With AM05, we obtain for PdCoSi₄ (space group P4/mmm) a mean density of states in a window of roughly ±0.4 eV centred on EF of 0.246 states/eV per atom.
Calculations on the (10-10) surface of CoPd (space group R-3m) (4.6 Å film) with PBEsol yield a mean NN distance of 2.416 Å, a vertical distance between the film's topmost and bottommost nuclei of 3.469 Å and a minimum nearest-neighbour distance of 2.326 Å.
With r2SCAN, we obtain for an In-on-Ti substitution (site 2 of 2) in HfWTi₂O₈ (space group Cmm2) (1-in-4 replacement) (remark: doubtful) a mean density of states in a window of roughly ±0.4 eV centred on EF of 0.280 states/eV per atom and a degree of spin polarisation around EF of 37.18 %.
With r2SCAN, we obtain for Cl substituting for O (site 2 of 2) in Ni3TeO6 (space group R3) (1 in 24) (remark: not the ground state) a total spin moment ms of the cell of 23.07 μ_B and a largest local magnetic moment (spin contribution) of 1.646 μ_B.
With PBE+D3(BJ), we obtain for a two-dimensional (2D) nanosheet of BiSbSeTe₂ (space group R3m) (number of layers: 2) a hole effective mass (harmonic mean over directions) of 0.274 m₀.
With PBEsol, we obtain for a thin (110)-oriented layer of Al₂Cu (approximately 12 Å thick, with In on the outermost Al sites) a mean NN distance of 2.483 Å, a thickness d from the bottommost to the topmost atom of 10.77 Å and a shortest interatomic distance between a substituted site and the remainder of the film of 2.545 Å.
Calculations on a (110)-oriented surface of Li₃Cd (space group Fm3̄m) (4.7 Å thick layer) with PBEsol yield an E_surf of 0.6 J m⁻².
With PBE, we obtain for CoNiFe₁₄N₄ (space group I4/mmm) a net spin moment of 1.8 μB/atom.
With SevenNet-0 (machine-learned potential), we obtain for a P-on-N substitution (site 1 of 2) in Hf₄CN₃ (space group R3̄m) (1-in-12 replacement) a ΔE_sub of 2.7 eV.
Calculations on a (100)-oriented surface of Cd₃SSeTe (space group Imm2) (4.4 Å thick layer) with PBEsol (remark: doubtful: it includes the strain energy of another functional's geometry) yield an E_surf of 0.3 J m⁻².
Calculations on a thin (110)-oriented layer of BPC₂ (thickness ≈ 11 Å, indexed as {112} in the underlying tetragonal cell, In substituted for the outermost B) with PBEsol+D3 yield a CBM depth below vacuum of 4.5 eV.
With HSE06@PBE, we obtain for the (0001) surface of ilmenite-type MgSnO3 (space group R-3) (9.4 Å film) a theoretical lowest direct bandgap of 4.810 eV.
Calculations on B6N3AsP2 (space group P31m) with GFN1-xTB (tight binding) yield an electron band mass of 0.65 m₀.
Calculations on a neutral vacant Ga site (site 4 of 5) in ordered GaP₀.₂As₀.₈ (space group Cm) (30-atom cell, μi = μi(pure element)) with LDA yield a ΔEf of 3.2 eV.
With rSCAN, we obtain for the (010) surface of Ga2AsP (space group Cm) (5.9 Å film) a valence band maximum below the vacuum level of 5.7 eV.
With PBE, we obtain for a N-on-O substitution (next to 2 Al) in Ga₂Al₂GeO₈ (space group C2/m) (1-in-16 replacement) an a-axis lattice constant of 12.27 Å, a b of 3.025 Å, a c-axis length of 9.387 Å, a mean distance between the dopant and its 2 nearest neighbours of 1.846 Å and a ΔV_atom/V_atom of 0.937 %.